Mn2NiPtS4O16 in C2/m | PET-OMat-S (machine-learned potential) (remark: doubtful: the cell and its end members may not have kept one structure) | MnNiS2O8–MnPtS2O8 mixing energy (P-3m1 endmembers as reference) 6.674 meV atom⁻¹